When ordered Al0.75Ga0.25P [P-43m, cubic] is calculated with GGA-PBEsol (remark: doubtful: it includes the strain energy of another functional's geometry), the energy of mixing from AlP and GaP in the F-43m structure is 2.819 meV/atom.